Simulation summary

compound & symmetry & method & result \\
\hline
SnSe$_{3}$ & P2$_{1}$/m & r²SCAN+rVV10, Reuss's bound at 300 K & bulk modulus (Reuss bound) at 300 K calculated with r²SCAN 17.5 GPa \\
K2NiF4-type Ca$_{2}$SiO$_{4}$ & - & HSE & highest principal lattice thermal conductivity at 300 K from the Peierls–Boltzmann equation with the HSE06 hybrid functional 16.85 W/(m K) \\